According to r2SCAN, an O atom (bonded to 2 Ga and 1 Zn at 1.83 to 1.92 Å) in amorphous InGaZnO4 of low density (5.24 g/cm³) (defect-free, quenched sample 2) (remark: such values missed their lab check; a learned potential made the glass) has a quadrupole coupling C_Q of ¹⁷O of 5.39 MHz and a field-gradient asymmetry η of 0.57.
At the HSE06 on r²SCAN geometries level, an O atom (neighbours Ga at 2.01 Å (which has 5 O), In at 2.03 Å (4 O), In at 2.27 Å (5 O), In at 2.27 Å (5 O); 2.59 Å from the defect) at an O vacancy (charge 0; the missing O was bonded to 4 In; nearest metals In at 1.7 Å, In at 1.9 Å, In at 2.4 Å, In at 2.7 Å and In at 3.6 Å) in amorphous 2:1:1 indium-gallium-zinc oxide (remark: such values missed their lab check; a learned potential made the glass) shows a quadrupole coupling C_Q of ¹⁷O of -2.26 MHz and a field-gradient asymmetry η of 0.52.
According to HSE06 on r²SCAN geometries, an O atom (bonded to 4 Ga; 3.82 Å from the defect) at interstitial H (charge -1; as a hydroxyl; nearest metals Ga at 2.3 Å, Ga at 2.5 Å, Ga at 2.6 Å, Ga at 2.9 Å and Ga at 3.2 Å) in amorphous-phase Ga2O3 (remark: such values missed their lab check; a learned potential made the glass; metals trap two of the electrons, and in HSE06 such forms are almost never as stable as charge +1; includes a lasting rearrangement of the glass) has a quadrupole coupling C_Q of ¹⁷O of 2.76 MHz.